crystal & space group & system & method & remark & net spin moment of the cell [μB] & largest spin moment on one atom [μB] \\
\hline
InGaAlP3 & P21, #4 & neutral vacancy on the P sublattice (next to 1 Al, 2 Ga and 1 In), periodic cell with 24 atoms & DFT-PBEsol & doubtful & 0.218 & 0.019 \\